DFT results

r2SCAN+rVV10 run on triclinic KCuSbCl6 in P1 finished: net magnetic moment = 0.0 μB per atom
DFT (r2SCAN) run on hexagonal Ta2PtGa3 in P6_3/mmc finished: plasma frequency = 3.19 eV, rms Fermi velocity = 4.33 ×10⁵ m/s, resistivity times mean free path = 23.7 ×10⁻¹⁶ Ω m², lowest plasma frequency = 2.89 eV, highest plasma frequency = 3.70 eV, resistivity times mean free path along best axis = 19.0 ×10⁻¹⁶ Ω m²
DFT (r2SCAN) run on tetragonal ordered LaPd2Ge1.5Si0.5 in P-4m2 finished: electrons per atom (filled shells, Ge 4s) = 1.4, band centre from the Fermi level (filled shells, Ge 4s) = -8.86 eV, electrons per atom (filled shells, Ge 4p) = 2.8, band centre from the Fermi level (filled shells, Ge 4p) = -3.06 eV, electrons per atom (filled shells, Si 3p) = 2.7, band centre from the Fermi level (filled shells, Si 3p) = -3.25 eV
DFT (r2SCAN) run on KLuP2O7 in P21/c finished: nearest neighbours (P–O) = 1.50 Å, nearest neighbours (Lu–O) = 2.15 Å, nearest neighbours (K–O) = 2.76 Å
DFT (r2SCAN) run on monoclinic Ba5In2Sn5 in C2/m finished: field gradient Vzz (In) = -8.31 ×10²¹ V/m², field gradient's asymmetry (In) = 0.79, quadrupole coupling size (In) = 155 MHz, highest NQR line (In) = 24.5 MHz
r2SCAN+rVV10 shifted to the HSE06 gap run on monoclinic ordered CdBr0.5Cl1.5 in Pm finished: refractive index at long wavelengths = 1.88, electronic permittivity = 3.55, refractive index at 589 nm = 1.92, birefringence at long wavelengths = 0.037, birefringence at 589 nm = 0.040, Abbe number = 33
DFT (r2SCAN) run on tetragonal CeZnSbN in P4/nmm finished: field gradient Vzz (Zn) = -0.87 ×10²¹ V/m², field gradient's asymmetry (Zn) = 0.00, quadrupole coupling size (Zn) = 2.57 MHz, highest NQR line (Zn) = 0.772 MHz, field gradient Vzz (Sb) = 4.02 ×10²¹ V/m², field gradient's asymmetry (Sb) = 0.00
DFT (r2SCAN) run on trigonal Ce2ONSe in P3m1 finished: resistivity times mean free path along worst axis = 404 ×10⁻¹⁶ Ω m², spin polarisation of current = 100 %
DFT (r2SCAN) run on monoclinic Pt2As in C2/m finished: width of hyperbolic range = 0.00 eV, mean interband ε2 from 800 to 2500 nm = 44
DFT (r2SCAN) run on orthorhombic Ti2PtCu3 in Fddd finished: permittivity at 633 nm (ε1) = 4.3, permittivity at 633 nm (ε2) = 22
DFT (r2SCAN) run on tetragonal Sr2Pt3ZnSn4 in P-4m2 finished: width of hyperbolic range = 0.00 eV, mean interband ε2 from 800 to 2500 nm = 26
r2SCAN shifted to the HSE06 gap run on CuGeF6 in P-1 finished: refractive index at 589 nm (at 61° from a) = 1.45, refractive index at 589 nm (at 33° from b) = 1.48, refractive index at 589 nm (at 47° from c) = 1.49
DFT (r2SCAN) run on monoclinic CaBiCuS3 in P2_1/m finished: energy above hull = 57 meV/atom, cohesive energy = 3.86 eV/atom, density = 5.07 g/cm³, formation energy with spin-orbit coupling = -0.943 eV/atom
r2SCAN+rVV10 run on CaBiInBr6 in P-31c finished: energy above hull = 57 meV/atom, cohesive energy = 3.09 eV/atom, density = 4.32 g/cm³, formation energy with spin-orbit coupling = -1.232 eV/atom
DFT (r2SCAN) run on tetragonal Ba5GeSi2 in I4/mcm finished: states at the Fermi level per eV per atom of its element (Ba 5d) = 0.32, states at the Fermi level per eV per atom of its element (Ge 4s) = 0.006, states at the Fermi level per eV per atom of its element (Ge 4p) = 0.10, states at the Fermi level per eV per atom of its element (Si 3p) = 0.26
DFT (r2SCAN) run on orthorhombic Ni6InSb in Pmm2 finished: bulk modulus = 183 GPa
DFT (r2SCAN) run on Sc4Ir2Pd in R-3m finished: states at Fermi level with spin-orbit coupling = 0.56 per eV per atom
DFT (r2SCAN) run on orthorhombic TlNiUS3 in Cmcm finished: states at Fermi level with spin-orbit coupling = 0.28 per eV per atom
DFT (r2SCAN) run on tetragonal YIr3P in I4mm finished: shear modulus = 82.5 GPa, Young's modulus = 221 GPa, Poisson ratio = 0.34, density = 14 g/cm³, hydrostatic bulk modulus = 224 GPa, universal anisotropy index = 0.38
r2SCAN+rVV10 run on monoclinic Sn2Cl3F in C2/m finished: mean electron effective mass = 0.69 electron masses
DFT (r2SCAN) run on tetragonal Ca3MgAu4 in P4/mmm (remark: metallic, and in good metals electrons carry most of the heat) finished: bulk over shear modulus = 2.69, longitudinal sound speed = 3.24 km/s, transverse sound speed = 1.62 km/s, mean sound speed = 1.81 km/s, Debye temperature = 193 K, minimum lattice thermal conductivity = 0.46 W/(m K)
DFT (r2SCAN) run on cubic V6GaSn in Pm-3 finished: wavelength (dip in reflectance) = 660 nm, reflectance (dip in reflectance) = 54 %
DFT (r2SCAN) run on hexagonal Y9Mg4Co in P6_3/mmc finished: site moments (Co) = -0.42 μB
r2SCAN+rVV10 run on tetragonal ordered BaMg0.5Zn0.5Bi2 in I-4m2 finished: wavelength (dip in reflectance) = 720 nm, reflectance (dip in reflectance) = 24 %